DFT results

Calculations on CoFe$_{5}$ (space group P$\bar{3}$m1, No. 164) with HSE06 hybrid DFT (remark: doubtful: it includes the strain energy of another functional's geometry) yield a formation energy of -0.06 eV atom⁻¹.